Relaxed structures from a DFT study of cyclo[CH2CH2CH2CHCHCH] adsorbed on Pt(111)

They can include metastable forms and reference structures, such as a clean host or a free molecule. Learned potentials proposed many of the starting structures, and made any amorphous part.

A slab (C6H9Pt76), relaxed in rev-vdW-DF2 with the first 38 atoms held:
91
Lattice="12.1874 0 0 -6.0937 10.5546 0 0 0 25" pbc="T T F"
Pt 0 0 6
Pt 4.811 0.555 6
Pt 9.622 1.111 6
Pt 2.245 1.667 6
Pt 7.056 2.222 6
Pt -0.321 2.777 6
Pt 4.49 3.333 6
Pt 9.301 3.889 6
Pt 1.924 4.444 6
Pt 6.735 5 6
Pt -0.641 5.555 6
Pt 4.169 6.111 6
Pt -3.207 6.666 6
Pt 1.604 7.222 6
Pt 6.414 7.777 6
Pt -0.962 8.333 6
Pt 3.849 8.888 6
Pt -3.528 9.444 6
Pt 1.283 9.999 6
Pt 3.207 0.37 8.283
Pt 8.018 0.926 8.283
Pt 0.641 1.481 8.283
Pt 5.452 2.037 8.283
Pt 10.263 2.592 8.283
Pt 2.886 3.148 8.283
Pt 7.697 3.703 8.283
Pt 0.321 4.259 8.283
Pt 5.132 4.814 8.283
Pt -2.245 5.37 8.283
Pt 2.566 5.925 8.283
Pt 7.377 6.481 8.283
Pt 0 7.036 8.283
Pt 4.811 7.592 8.283
Pt -2.566 8.147 8.283
Pt 2.245 8.703 8.283
Pt -5.132 9.258 8.283
Pt -0.321 9.814 8.283
Pt 4.49 10.369 8.283
Pt 1.601 0.182 10.527
Pt 3.85 1.849 10.534
Pt 1.274 2.958 10.537
Pt 6.097 3.511 10.526
Pt -1.282 4.067 10.54
Pt 3.527 4.634 10.536
Pt 8.345 5.169 10.538
Pt 0.97 5.752 10.536
Pt 5.778 6.29 10.538
Pt -1.594 6.85 10.538
Pt -4.167 7.956 10.536
Pt -1.921 9.625 10.537
Pt 6.426 0.727 10.558
Pt 11.198 1.284 10.575
Pt 8.676 2.374 10.574
Pt 3.224 7.434 10.58
Pt 0.66 8.543 10.579
Pt 5.444 9.069 10.558
Pt 2.887 10.172 10.578
Pt 0.049 0.007 12.807
Pt 4.796 0.566 12.829
Pt 2.249 1.672 12.829
Pt 7.037 2.263 12.807
Pt -0.324 2.773 12.837
Pt 4.484 3.337 12.831
Pt 9.307 3.881 12.837
Pt 1.929 4.434 12.831
Pt 6.744 5.002 12.833
Pt -0.645 5.544 12.832
Pt 4.18 6.101 12.83
Pt -3.197 6.661 12.829
Pt 1.6 7.197 12.821
Pt 6.443 7.763 12.829
Pt -0.964 8.331 12.829
Pt -3.512 9.439 12.833
Pt 9.601 1.054 12.99
Pt 3.9 8.868 12.986
Pt 1.246 10.02 12.983
C 9.222 0.175 14.928
H 1.757 7.555 14.983
C 3.965 9.493 15.008
C 1.655 10.492 15.007
H 7.199 0.872 15.192
H 5.023 9.734 15.194
H 9.6 1.05 15.489
H 4.082 7.486 15.805
H 0.112 9.2 15.799
C 2 8.119 15.921
C 3.493 8.403 15.965
C 1.182 9.401 15.962
H 1.71 7.449 16.746
H 3.754 8.764 16.983
H 1.263 9.839 16.98

A slab (C6H9Pt76), relaxed in rev-vdW-DF2 with the first 38 atoms held:
91
Lattice="12.1874 0 0 -6.0937 10.5546 0 0 0 25" pbc="T T F"
Pt 0 0 6
Pt 4.811 0.555 6
Pt 9.622 1.111 6
Pt 2.245 1.667 6
Pt 7.056 2.222 6
Pt -0.321 2.777 6
Pt 4.49 3.333 6
Pt 9.301 3.889 6
Pt 1.924 4.444 6
Pt 6.735 5 6
Pt -0.641 5.555 6
Pt 4.169 6.111 6
Pt -3.207 6.666 6
Pt 1.604 7.222 6
Pt 6.414 7.777 6
Pt -0.962 8.333 6
Pt 3.849 8.888 6
Pt -3.528 9.444 6
Pt 1.283 9.999 6
Pt 3.207 0.37 8.283
Pt 8.018 0.926 8.283
Pt 0.641 1.481 8.283
Pt 5.452 2.037 8.283
Pt 10.263 2.592 8.283
Pt 2.886 3.148 8.283
Pt 7.697 3.703 8.283
Pt 0.321 4.259 8.283
Pt 5.132 4.814 8.283
Pt -2.245 5.37 8.283
Pt 2.566 5.925 8.283
Pt 7.377 6.481 8.283
Pt 0 7.036 8.283
Pt 4.811 7.592 8.283
Pt -2.566 8.147 8.283
Pt 2.245 8.703 8.283
Pt -5.132 9.258 8.283
Pt -0.321 9.814 8.283
Pt 4.49 10.369 8.283
Pt 1.608 0.174 10.538
Pt 11.22 1.288 10.532
Pt 1.281 2.952 10.532
Pt -1.296 4.058 10.537
Pt 3.525 4.617 10.526
Pt 8.338 5.176 10.542
Pt 0.952 5.729 10.533
Pt 5.773 6.286 10.534
Pt -1.608 6.85 10.534
Pt 3.204 7.398 10.536
Pt -4.157 7.961 10.539
Pt 0.638 8.512 10.53
Pt 5.457 9.065 10.535
Pt 2.885 10.179 10.527
Pt 6.4 0.75 10.599
Pt 3.861 1.827 10.574
Pt 8.628 2.391 10.585
Pt 6.105 3.499 10.562
Pt -1.9 9.662 10.612
Pt 9.646 1.098 12.833
Pt 2.207 1.664 12.816
Pt -0.334 2.772 12.835
Pt 4.444 3.389 12.778
Pt 9.304 3.882 12.845
Pt 1.898 4.442 12.832
Pt 6.735 5.008 12.823
Pt -0.65 5.535 12.833
Pt 4.165 6.121 12.833
Pt -3.213 6.653 12.84
Pt 1.602 7.191 12.828
Pt 6.411 7.771 12.831
Pt -0.968 8.282 12.832
Pt 3.869 8.869 12.826
Pt -3.55 9.422 12.839
Pt 1.318 9.948 12.785
Pt 6.094 10.545 12.834
Pt 7.089 2.209 13.004
Pt 4.796 0.518 13.077
H 1.403 9.88 14.841
C 5.212 1.732 14.989
H 4.475 2.55 15.005
C 6.63 2.114 15.074
C 4.749 0.406 15.245
H 6.75 3.171 15.351
H 3.683 0.3 15.473
H 8.558 1.357 15.722
H -0.676 8.949 15.657
C 1.043 10.273 15.832
C 7.489 1.197 15.937
C -0.448 9.983 15.967
H 1.616 9.686 16.567
H 7.332 1.527 16.985
H -0.738 10.051 17.035

A slab (C6H9Pt76), relaxed in rev-vdW-DF2 with the first 38 atoms held:
91
Lattice="12.1874 0 0 -6.0937 10.5546 0 0 0 25" pbc="T T F"
Pt 0 0 6
Pt 4.811 0.555 6
Pt 9.622 1.111 6
Pt 2.245 1.667 6
Pt 7.056 2.222 6
Pt -0.321 2.777 6
Pt 4.49 3.333 6
Pt 9.301 3.889 6
Pt 1.924 4.444 6
Pt 6.735 5 6
Pt -0.641 5.555 6
Pt 4.169 6.111 6
Pt -3.207 6.666 6
Pt 1.604 7.222 6
Pt 6.414 7.777 6
Pt -0.962 8.333 6
Pt 3.849 8.888 6
Pt -3.528 9.444 6
Pt 1.283 9.999 6
Pt 3.207 0.37 8.283
Pt 8.018 0.926 8.283
Pt 0.641 1.481 8.283
Pt 5.452 2.037 8.283
Pt 10.263 2.592 8.283
Pt 2.886 3.148 8.283
Pt 7.697 3.703 8.283
Pt 0.321 4.259 8.283
Pt 5.132 4.814 8.283
Pt -2.245 5.37 8.283
Pt 2.566 5.925 8.283
Pt 7.377 6.481 8.283
Pt 0 7.036 8.283
Pt 4.811 7.592 8.283
Pt -2.566 8.147 8.283
Pt 2.245 8.703 8.283
Pt -5.132 9.258 8.283
Pt -0.321 9.814 8.283
Pt 4.49 10.369 8.283
Pt 6.416 0.747 10.533
Pt 11.234 1.297 10.533
Pt 3.843 1.853 10.538
Pt 8.662 2.426 10.537
Pt 1.281 2.95 10.537
Pt 6.096 3.524 10.535
Pt -1.284 4.076 10.54
Pt 3.523 4.626 10.536
Pt 0.958 5.742 10.534
Pt 5.777 6.296 10.528
Pt 3.208 7.41 10.535
Pt 0.641 8.524 10.526
Pt 5.458 9.076 10.529
Pt 2.89 10.197 10.532
Pt 1.629 0.147 10.615
Pt 8.35 5.221 10.585
Pt -1.62 6.851 10.563
Pt -4.145 7.971 10.599
Pt -1.943 9.632 10.573
Pt 12.155 0.042 12.832
Pt 4.835 0.603 12.813
Pt 9.618 1.138 12.834
Pt 2.245 1.715 12.842
Pt 7.067 2.246 12.834
Pt -0.319 2.799 12.84
Pt 4.489 3.352 12.836
Pt 9.306 3.898 12.845
Pt 1.926 4.465 12.834
Pt 6.725 4.997 12.832
Pt -0.627 5.559 12.824
Pt 4.151 6.116 12.825
Pt 1.623 7.232 12.832
Pt 6.365 7.782 12.784
Pt -0.884 8.355 12.776
Pt 3.833 8.917 12.825
Pt 1.304 10.033 12.833
Pt -3.225 6.653 13.012
Pt -3.547 9.488 13.077
H 6.266 7.731 14.844
C -2.703 8.535 14.99
H -1.627 8.772 15.008
C -3.072 7.113 15.078
C -3.626 9.592 15.247
H -2.21 6.488 15.353
H 2.899 0.019 15.473
H 7.51 5.811 15.735
H -5.708 10.003 15.655
C 6.784 7.855 15.836
C 7.897 6.821 15.944
C -4.921 9.296 15.967
H 5.99 7.65 16.571
H -3.924 6.801 16.992
H -4.72 9.517 17.035

A slab (C6H9Pt76), relaxed in rev-vdW-DF2 with the first 38 atoms held:
91
Lattice="12.1874 0 0 -6.0937 10.5546 0 0 0 25" pbc="T T F"
Pt 0 0 6
Pt 4.811 0.555 6
Pt 9.622 1.111 6
Pt 2.245 1.667 6
Pt 7.056 2.222 6
Pt -0.321 2.777 6
Pt 4.49 3.333 6
Pt 9.301 3.889 6
Pt 1.924 4.444 6
Pt 6.735 5 6
Pt -0.641 5.555 6
Pt 4.169 6.111 6
Pt -3.207 6.666 6
Pt 1.604 7.222 6
Pt 6.414 7.777 6
Pt -0.962 8.333 6
Pt 3.849 8.888 6
Pt -3.528 9.444 6
Pt 1.283 9.999 6
Pt 3.207 0.37 8.283
Pt 8.018 0.926 8.283
Pt 0.641 1.481 8.283
Pt 5.452 2.037 8.283
Pt 10.263 2.592 8.283
Pt 2.886 3.148 8.283
Pt 7.697 3.703 8.283
Pt 0.321 4.259 8.283
Pt 5.132 4.814 8.283
Pt -2.245 5.37 8.283
Pt 2.566 5.925 8.283
Pt 7.377 6.481 8.283
Pt 0 7.036 8.283
Pt 4.811 7.592 8.283
Pt -2.566 8.147 8.283
Pt 2.245 8.703 8.283
Pt -5.132 9.258 8.283
Pt -0.321 9.814 8.283
Pt 4.49 10.369 8.283
Pt 1.595 0.188 10.529
Pt 6.416 0.74 10.533
Pt 11.22 1.293 10.534
Pt 3.841 1.853 10.539
Pt 8.659 2.41 10.538
Pt 1.271 2.969 10.538
Pt 6.092 3.52 10.529
Pt -1.29 4.082 10.54
Pt 3.522 4.63 10.532
Pt 0.947 5.748 10.537
Pt 3.205 7.411 10.537
Pt 0.64 8.518 10.53
Pt -1.928 9.629 10.526
Pt 2.899 10.182 10.535
Pt 8.343 5.201 10.561
Pt 5.777 6.31 10.566
Pt -1.639 6.856 10.58
Pt -4.186 7.948 10.604
Pt 5.479 9.04 10.613
Pt -0.015 0.058 12.833
Pt 4.815 0.58 12.826
Pt 9.613 1.125 12.842
Pt 2.233 1.7 12.833
Pt 7.05 2.216 12.833
Pt -0.334 2.806 12.837
Pt 4.462 3.341 12.834
Pt 9.298 3.89 12.828
Pt 1.906 4.461 12.832
Pt 6.707 4.945 12.782
Pt -0.639 5.567 12.843
Pt 4.128 6.111 12.811
Pt 1.592 7.239 12.837
Pt -0.943 8.355 12.818
Pt 3.805 8.918 12.842
Pt -3.519 9.507 12.793
Pt 1.274 10.02 12.831
Pt -3.179 6.699 12.993
Pt 6.362 7.824 13.057
H 6.667 5.766 15.009
C 7.097 6.779 14.98
H -2.903 8.941 14.956
C -3.629 6.878 15.061
C 6.225 7.884 15.224
H -5.237 9.941 15.283
H 5.179 7.629 15.424
H -3.178 5.957 15.46
C -3.104 8.153 15.721
C 6.764 9.095 15.971
H -2.132 7.95 16.194
C -4.124 8.739 16.703
H 5.992 9.442 16.676
H -3.705 9.635 17.186
H -4.339 8.007 17.503
